Compound; Functional; Remark; Energy of the doublet relative to the quartet [kJ/mol]
gaseous ReI4; ωB97M(2)//PBE0-D3(BJ); a ground state's spin is unsure; 2.8
gaseous Co(OAc)2; ωB97M(2)//PBE0-D3(BJ); -; 18.7